Computed values

orthorhombic SrPb2CdF8 (space group Pmmm, no. 47) by DFT (r2SCAN) → computed Eg 4.15 eV
C6H3N5 (space group P21/c) by hybrid DFT (HSE06) → computed Eg 3.83 eV